* monoclinic hafnium dioxide, vacant O site neighboring Hf-site In (Va(O)–In(Hf)), charge -2, spin 1/2, on the O site with 3 Hf at a mean 2.08 Å, about C1 symmetry, nucleus: Hf with 7 O at 2.04 to 2.26 Å, 5.8 Å from the atom with the most spin: HSE06 hybrid DFT (remark: hardly checked against measurements for such a metal; the orbital term is left out, and may be large; the isotropic part lacks core polarization) isotropic ¹⁷⁷Hf hyperfine coupling a 9.72 MHz, axial ¹⁷⁷Hf hyperfine coupling b (A∥ = a + 2b) -0.34 MHz